Calculated properties

Nb on Hf's site in monoclinic HfO2 (P21/c) (net spin 0 μB at charge +1 and 1 μB at charge 0) was studied in r²SCAN (remark: the host also self-traps holes; such values missed their lab check), where its full width at half maximum of the emission band at 0 K for hole capture at charge 0 equals 0.53 eV.